First-principles data

Calculations on Ba2ZnO3 in Immm with r2SCAN yield an E_form of -2.33 eV per atom.
Calculations on CsTi2Se3S in R-3m with PBE yield a calculated density of 4.14 g/cm^3, a cohesive energy (E_coh) of 4.45 eV per atom and a DOS at E_F of 0.55 per eV per atom.